[PBEsol + Landauer transport] Cl at the asymmetric 35.4° grain boundary (1 -4 1)/(-11 -4 5) (Σ27) in L12 Al3Sc, lowest arrangement found, 1.88 solute atoms per nm² (remark: the same calculation in r2SCAN missed its lab check on pure metals' clean boundaries; the solute changed the boundary's structure; a lower structure may exist): solute contribution to the specific grain boundary resistance = 0.27 fΩ m², specific resistance (resistance × area) = 2.02 fΩ m², mean probability of electron backscattering into the (1 -4 1) grain for incidence from that grain = 54.1 %, mean probability of electron backscattering into the (-11 -4 5) grain for incidence from that grain = 53.1 %, areal Landauer conductance = 0.2660 ×10¹⁵ S/m²
[transition-state theory on r²SCAN+rVV10] a single Mo adatom on monolayer MoSe2 (remark: this method missed its lab check on barriers; functionals disagree on its spin; only a scale, as the barrier is under 3 kT): adatom hop rate per path along the easy diffusion direction at 400 °C = 2.1e+11 s⁻¹
[PBEsol (partly with r²SCAN force constants) + T-matrix and Boltzmann transport] zinc-blende AlAs [F-43m], oxygen-on-arsenic substitution, 1×10²⁰ cm⁻³ defects in the -1 charge state, O displaced from the lattice site on relaxation, without phonon–carrier scattering (remark: the same calculation in r2SCAN missed its lab check on dopants that give free carriers): phonon thermal conductivity at room temperature with the defect's mass mismatch but unchanged force constants = 48.0 W/m·K
[rev-vdW-DF2] CH2* dissociation to CH* + H* on the IrAl(110) surface exposing both Al and Ir (remark: this method missed its lab check): ETS − EIS, with the adsorbed reactant as initial state = 0.59 eV
[a mean-field microkinetic model on rev-vdW-DF2 (worse than guessing on published processes)] thermal atomic layer deposition of TiAl on the Al-terminated (110) surface of γ-TiAl by sequential exposure to TiI4 and Al(C2H5)3, doses: 10 Pa for 2 s then 100 Pa for 10 s, with 5 s purges (remark: this model missed its lab check; saturation is unsure, as dense layers rebuild the surface; growth, off the film's composition, with solid TiC favoured; the amount may depend on the film's assumed reach; the co-reactant alone keeps depositing its own metal): net growth per cycle of aluminum at a deposition temperature of 300 °C = 12 atoms/nm², net growth per cycle of titanium at a deposition temperature of 300 °C = 3.9 atoms/nm²
[r2SCAN] H-occupied O vacancy in amorphous In-Zn oxide with In:Zn = 1:1, charge +1, H coordinated by 2 In (1.76 Å, 2.44 Å), nearest-neighbour O of H at 2.39 Å (remark: a learned potential made the glass; this method's wavenumbers just missed their lab check): maximum harmonic vibrational wavenumber of H = 1635 cm⁻¹, net Bader charge of H = -0.38 e
[transition-state theory on r²SCAN+rVV10] a-Al2O3 slab with 7.2 surface OH per nm², reaction [CH3S]* + Mo(CO)6 → [CH3S]Mo(CO)5* + CO at a full inhibitor layer of methanethiol (bound by MeSH + OH* → CH3S* + H2O; 4.5 per nm²), less one molecule per cell,, cell footprint 1.11 nm², gas pressure set to 10 Pa (remark: not checked against measurements; an unconfirmed saddle; one patch of a glass that a learned potential made; the slab has a lower form; with estimated vibrations): log10 of the net rate per site in s⁻¹ at 150 °C, ignoring competing reactions = -5.3, log10 of the net rate per site in s⁻¹ at 250 °C, ignoring competing reactions = -4.4, log10 of the net rate per site in s⁻¹ at 350 °C, ignoring competing reactions = -3.7
[harmonic transition-state theory on rev-vdW-DF2] BH2OH* → BH2* + OH* on Mo(321) (remark: this method missed its lab check on barriers): log10(k1/s⁻¹), forward step, T = 200 °C = 10.2, log10(k1/s⁻¹), forward step, T = 300 °C = 10.7, log10(k1/s⁻¹), forward step, T = 400 °C = 11.1, log10 of the backward rate constant in site⁻¹ s⁻¹ at 300 °C and unit coverages = 0.9, log10 of the probability of reaction per surface impingement from the gas at 300 °C = 0.0
[HSE06] HfSiO4 [I41/amd], Y on Si's site (remark: the carriers may be the host's own; a charge may not be stable; the host's gap may be too narrow; not checked against measurements): trap level Et − Ev (3+/2+) = 0.35 eV, trap depth Ec − Et (3+/2+) = 6.86 eV
[r²SCAN+rVV10] Ir grown pseudomorphically on Au(110), 2 ML (remark: two layers have merged into one denser, buckled layer): surface work function = 5.70 eV, minimum first-layer–substrate Au distance = 2.85 angstrom, average Bader charge of the first-layer atoms = -0.02 e, abs(ms) per atom in the topmost layer, Hirshfeld partitioning = 0.00 Bohr magnetons, d-band centre of the outermost atomic layer, referenced to the Fermi energy = -1.92 eV
[BEEF-vdW + harmonic transition-state theory on rescaled rev-vdW-DF2 geometries and vibrations] H out-diffusion at the Ru(0001) surface, the most weakly bound atom of an adsorbed layer of 15.7 H atoms/nm² (9 per cell), with the others left on the surface, from its most stable site up to 2.15 Å deep to that on the surface, no tunneling (remark: not checked against measurements): lg(k/s⁻¹) at 200 °C = 11.9, lg(k/s⁻¹) at 300 °C = 12.1, lg(k/s⁻¹) at 400 °C = 12.2
[rev-vdW-DF2] Co(CH2CHCH2)(CO)2 on Co(0001) (remark: this method missed its lab check): formation energy w.r.t. Co(s) + CH4(g) + H2O(g) + H2(g) = 4.92 eV
[PBEsol] zinc-blende GaSb [F-43m], silicon-on-gallium substitution, defect charge of +1: separation between the silicon atom and each of its 4 nearest antimony atoms = 2.62 angstrom
[TASK on r²SCAN geometries] bulk SiGe (F-43m) in which 0.926% of the silicon sites are occupied by antimony (impurity density 2.2×10²⁰ cm⁻³), ordered alloy supercell, periodic charge-neutral doping, pristine r2SCAN lattice constants, SOC not included (remark: not checked against measurements): L-valley energy relative to the conduction band minimum in the undoped host = 0.541 eV, L-valley energy relative to the conduction band edge (doped minus undoped) = 0.006 eV
[harmonic transition-state theory on optB88-vdW//rev-vdW-DF2] the reaction cyclo[C(CH2CH3)CH2CH2CH2CH]* → cyclo[C(CH2CH3)CH2CH2CHCH]* + H* on Ir(211) (remark: the same calculation in rev-vdW-DF2 missed its lab check on barriers): log10(k1/s⁻¹), forward step, T = 200 °C = 10.5, log10(k1/s⁻¹), forward step, T = 300 °C = 10.9, log10(k1/s⁻¹), forward step, T = 400 °C = 11.3, log10 of the backward rate constant in site⁻¹ s⁻¹ at 300 °C and unit coverages = 4.6, log10 of the probability of reaction per surface impingement from the gas at 300 °C = 0.0
[RPBE ΔSCF on r²SCAN+rVV10 geometries] gaseous N,N'-diisopropylformamidine (HiPr-fmd), C atom (bonded to 3 H and C; the higher in binding energy of 2 such; one of 2 alike), isolated molecule: binding energy Eb of the carbon 1s level with respect to the vacuum level on a scale anchored to one measured peak = 290.19 eV, ΔEB(C 1s) relative to C bound to 4 H in CH4(g) = -0.65 eV